Calculated properties

[GGA-PBE] (10-10) MgTe surface in #181, 6.5-Å-thick slab: specific surface energy = 0.3 J/m²
[PET-OMAD-S (machine-learned potential)] Al2Ru3Si in #164: compression modulus = 222 GPa
[revPBE] Ga8PAs7 in #8: enthalpy of formation = -0.4 eV per atom
[GGA-PBEsol] HfWCN in P3m1: V/N = 11 A^3/atom